Calculated properties

## Mg4FeRh5 (P4/mmm)
r2SCAN results
D(E) averaged from about 0.4 eV below to about 0.4 eV above EF: 0.509 states/eV per atom
DOS spin polarization near EF: 0.63 %
max. atomic spin moment ms: 3.395 μ_B

## Mg2Cd2Te3Se (C2)
PBEsol results
calculated VBM–CBM gap: 1.37 eV

## ScHf6N8 (Fm-3m), neutral N vacancy (5-fold site), 60-atom cell
WC results
D(E) averaged from about 0.4 eV below to about 0.4 eV above EF: 0.185 states/eV per atom

## RuPt2CuAl2 (P-4m2), neutral Al self-interstitial (Al_i), 24-atom cell
EV93 results
D(E) averaged from about 0.4 eV below to about 0.4 eV above EF: 0.636 states/eV per atom

## ZrTiZnGa (I-4m2), (100) face, 6.2 Å film
r2SCAN results
surface energy γ: 1.70 J m⁻²

## InGaAl8As4Sb6 (Pm)
PBEsol results
polycrystalline shear modulus in the Voigt-Reuss-Hill approximation: 29.03 GPa
Hill Young's modulus EH: 74.40 GPa
maximum phonon frequency at Γ (simulation cell): 357.2 cm^-1
alloy formation enthalpy from the R3m parent compounds InAl4As2Sb3 and GaAl4As2Sb3: 0.615 meV per atom
Poisson's ratio (Voigt–Reuss–Hill average): 0.282
theoretical Vickers hardness (Hv, empirical model): 4.383 GPa

## YZn2Al2 (I4/mmm), neutral Ne interstitial, 25-atom cell, from the pure elements
vdW-DF3-opt2 results
remark: doubtful: it includes the strain energy of another functional's geometry
formation energy: 4.01 eV

## Zr2RhPt3Si4 (P-4m2), neutral Si monovacancy (V_Si) (site 1 of 3), 40-atom cell, from the pure elements
PET-OMat-S (machine-learned potential) results
formation energy: 1.36 eV

## In7GaSe7S (Pm), neutral interstitial O (O_i), 32-atom cell, from the pure elements
r2SCAN results
remark: doubtful: it includes the strain energy of another functional's geometry
formation energy: -2.23 eV

## Rb2Cu2HfTe4 (C2/m), (110) face, 11.9 Å film
HSE06 results
ionization potential (IP): 4.64 eV

## YbPtGe (Pnma), (010) face, 6.5 Å film
PBEsol results
vacuum work function: 4.00 eV

## In3Ga5P2As6 (P1), Zn replacing In (Zn_In) (site 3 of 3), 1 in 6
PBEsol results
substitution energy E_sub: 0.23 eV

## Sr2Ti3O8 (C2/m), Ta substituting for Ti (site 2 of 2), 1 in 6
r2SCAN+D3(BJ)-ATM results
calculated widest gap in the density of states around EF: 3.172 eV
calculated highest occupied to lowest unoccupied eigenvalue gap: 0.000 eV

## Nb4Cu3 (Cmmm)
HISS results
D(E) averaged from about 0.4 eV below to about 0.4 eV above EF: 0.657 states/eV per atom

## ScHf2N3 (P-3m1), (11-20) face, 9.5 Å film
mBEEF results
remark: doubtful: it includes the strain energy of another functional's geometry
surface energy γ: 2.79 J m⁻²

## RhPd3 (Pm-3m), neutral C interstitial, 32-atom cell
HSE06 results
D(E) averaged from about 0.4 eV below to about 0.4 eV above EF: 1.007 states/eV per atom

## In5Ga3Te8 (I4/mmm), neutral interstitial H (H_i), 32-atom cell
PBEsol results
D(E) averaged from about 0.4 eV below to about 0.4 eV above EF: 0.374 states/eV per atom

## ScHf2Al9 (P4/mmm)
HSE06 results
D(E) averaged from about 0.4 eV below to about 0.4 eV above EF: 0.311 states/eV per atom

## Co2Pt2Ni5 (C2/m), (001) face, 10.8 Å film
PBEsol results
vacuum work function: 5.25 eV

## HgZnSe2 (Pna21), (100) face, 3.6 Å film
HSE06 results
ionization potential (IP): 6.04 eV

## CaAgGe2 (Pnma), (010) face, 10.8 Å film
HSE06 results
vacuum work function: 3.69 eV

## SrCa2Ir (Cmcm), (001) face, 9.2 Å film
HSE06 results
vacuum work function: 2.84 eV

## Zr3Fe (P4/mmm), (110) face, 6.8 Å film
r2SCAN results
remark: doubtful
max. atomic spin moment ms: 1.918 μ_B

## Mg4ZrNb3N8 (R-3m), neutral N self-interstitial (N_i), 32-atom cell
r2SCAN results
D(E) averaged from about 0.4 eV below to about 0.4 eV above EF: 0.259 states/eV per atom

## MgScAu2Si2 (P-6m2), (11-20) surface, 6.3 Å film
TM results
calculated VBM–CBM gap: 0.00 eV

## K2PdS2, (100)-oriented film, about 9 Å thick
r2SCAN results
vacuum work function: 2.66 eV

## Pb5HgTe6 (C2/m), neutral Pb monovacancy (V_Pb) (site 3 of 3), 36-atom cell, from the pure elements
SevenNet-0 (machine-learned potential) results
remark: doubtful: the cell's symmetry or starting geometry may have kept it from a lower structure
formation energy: 1.10 eV

## TiPdZn2 (F-43m), (110) face, 10.8 Å film
PBEsol results
calculated VBM–CBM gap: 0.00 eV

## SnMoSe4 (Cm)
r2SCAN+rVV10 results
lattice parameter a: 12.31 Å
b lattice parameter: 3.513 Å
unit cell dimension c: 6.564 Å

## Ca5Ir3O12 (P-62m), In replacing Ir (In_Ir), 1 in 6
TM results
D(E) averaged from about 0.4 eV below to about 0.4 eV above EF: 0.575 states/eV per atom

## Mo4Cr3 (I4/mmm), Sb replacing Cr (Sb_Cr) (8-fold site), 1 in 15
HSE12s results
D(E) averaged from about 0.4 eV below to about 0.4 eV above EF: 0.496 states/eV per atom

## Cd2Zn2S3Te (Pm)
HSE06 results
calculated widest gap in the density of states around EF: 1.647 eV
calculated highest occupied to lowest unoccupied eigenvalue gap: 1.647 eV